Simulation summary

When the band of the skeletal bend at Mo bonded to five F and three Ru (mixed with the skeletal bend at Ru bonded to F and 9 Ru; one mode per cell) at the reacting site after the step MoF6 → MoF5* + F* on Ru(0001) with no preadsorbed species (simulation cell of 1.0 nm²) is calculated with PBEsol (remark: not checked against measurements; the product may have lower forms), the infrared band strength per cell for out-of-plane polarisation is 0.0 km/mol.
When the band of the bend of OH bonded to Si (mixed with the Si-O stretch of OH bonded to Si; motion of the slab's own bonds; 5 modes per cell) at the reacting site after the step O-SiMe3* + BCl3 → O-BCl2* + SiMe3Cl (earlier: SiMe3(NMe2) binds at O-H and loses NMe2 as HNMe2) on hydroxylated (101) face of α-cristobalite SiO2 with 4.9 OH nm⁻² present as single silanols (simulation cell of 1.6 nm²) is calculated with r2SCAN+rVV10 (remark: not checked against measurements; the product may have lower forms), the infrared band strength per cell for out-of-plane polarisation is 410 km/mol.
We ran rev-vdW-DF2 on the band of the umbrella of SiH3 bonded to O (mixed with the antisymmetric deformation of SiH3 bonded to O; one mode per cell) at the reacting site before the step O-SiH3* + H2O → O-SiH2(OH)* + H2 (earlier: SiH3(NiPr2) binds at O-H and loses NiPr2 as HNiPr2) on amorphous InGaZnO4 surface carrying 6.9 × 10¹⁴ OH/cm² (simulation cell of 1.2 nm²) (remark: not checked against measurements; one small patch, and a learned potential made the glass) and found that its infrared band strength per cell for out-of-plane polarisation is 17 km/mol.
We ran r2SCAN+rVV10 on the band of the rock of CH3 bonded to Si (mixed with the antisymmetric Si-C stretch of CH3 bonded to Si; the 2nd highest in wavenumber of 3 such; 2 modes per cell) at the reacting site after the step O-H* + SiMe3(NMe2) → O-SiMe3* + HNMe2 on hydroxylated monoclinic ZrO2(001) (bridging OH density 7.5 nm⁻²) (simulation cell of 1.1 nm²) (remark: not checked against measurements; the product may have lower forms) and found that its infrared band strength per cell for out-of-plane polarisation is 3.5 km/mol.
We ran rev-vdW-DF2 on the band of the C-C stretch of CH bonded to two C (mixed with the bend of CH bonded to two C; the highest in wavenumber of 3 such; one mode per cell) at the reacting site after the step Si-H* + CoCp2 → Si-C5H5* + CoH(C5H5) on H-terminated Si(100)-(2×1) (one H per dimer atom) (simulation cell of 1.2 nm²) (remark: not checked against measurements; the product may have lower forms) and found that its infrared band strength per cell for out-of-plane polarisation is 0.1 km/mol.
We ran r2SCAN+rVV10 on the band of the Y-O stretch of O bonded to Mo and Y (mixed with the Mo-Cl stretch of Cl bonded to Mo; one mode per cell) at the reacting site after the step O-H* + MoO2Cl2 → O-MoO2Cl* + HCl on hydroxylated (111) surface of bixbyite Y2O3 with a bridging OH density of 3.1 nm⁻² (simulation cell of 1.9 nm²) (remark: not checked against measurements; the product may have lower forms) and found that its infrared band strength per cell for out-of-plane polarisation is 7.0 km/mol.
We ran PBEsol on the band of the bend of NH bonded to two B and Si (the higher in wavenumber of 2 such; one mode per cell) at the reacting site after the step N-H* + B2H6 → N-B2H5* + H2 on β-Si3N4(0001) (NH2: 6.0 nm⁻², NH: 6.0 nm⁻²) (simulation cell of 1.5 nm²) (remark: not checked against measurements; the product may have lower forms; rough, from few k-points) and found that its total in-plane IR intensity per cell (both components added) is 78 km/mol.
When the band of the Al-N stretch of NH2 bonded to Al and Mo (mixed with the wag of NH2 bonded to Al; 2 modes per cell) at the reacting site after the step N-H* + MoO2Cl2 → N-MoO2Cl* + HCl on AlN(10-10) with all Al on-top sites singly occupied by NH2 and all N on-top sites by H (simulation cell of 0.9 nm²) is calculated with PBEsol (remark: not checked against measurements; the product may have lower forms; less sure, as it couples to atoms that were held), the infrared band strength per cell for out-of-plane polarisation is 12 km/mol.
When the band of the O-H stretch of weakly hydrogen-bonded OH bonded to three La (one mode per cell) at the reacting site after the step O-H* + O-HfCl3* → (O)2HfCl2* + HCl (earlier: HfCl4 binds at O-H and loses Cl as HCl) on hydroxylated h-La2O3(0001) (10.0 OH nm⁻²) (simulation cell of 1.2 nm²) is calculated with PBEsol (remark: not checked against measurements; one of several forms of this termination; the product may have lower forms; rough, from few k-points), the total in-plane IR intensity per cell (both components added) is 100 km/mol.
When the band of the Mo-O stretch of O bonded to Ir and Mo (one mode per cell) at the reacting site after the step MoO2Cl2 → MoOCl2* + O* on Ir(111) with no preadsorbed species (simulation cell of 1.0 nm²) is calculated with r2SCAN+rVV10 (remark: not checked against measurements; the product may have lower forms), the infrared band strength per cell for out-of-plane polarisation is 1.1 km/mol.
We ran r2SCAN+rVV10 on the band of the Ru-C stretch of CH2 bonded to C and Ru (mixed with the skeletal bend at C bonded to O and Ru; skeletal bend at Ru bonded to three Al and six C; the higher in wavenumber of 2 such; one mode per cell) at the reacting site after the step Ru(dmbd)(CO)3 → Ru(dmbd)(CO)2* + CO* (dmbd = 2,3-dimethylbutadiene) on Al(111) with no preadsorbed species (simulation cell of 1.1 nm²) (remark: not checked against measurements; the product may have lower forms) and found that its infrared band strength per cell for out-of-plane polarisation is 1.2 km/mol.
When the band of the twist of CH2 bonded to C and three Mo (mixed with the antisymmetric deformation of CH3 bonded to C; rock of CH3 bonded to C; one mode per cell) at the reacting site before the step Et* → CH2=CH2* + H* (earlier: Et is adsorbed alone) on Mo(110) with no preadsorbed species (simulation cell of 1.1 nm²) is calculated with r2SCAN+rVV10 (remark: not checked against measurements), the infrared band strength per cell for out-of-plane polarisation is 0.0 km/mol.